| compound | symmetry | case | theory | bond length B-C (the shortest at the defect) [Å] | net spin moment [μB] |
|---|---|---|---|---|---|
| 4H-SiC | #186 | B_Si-Mg_Si, 4H, q = -2, C1 defect symmetry | DFT (r2SCAN) | 1.664 | 1 |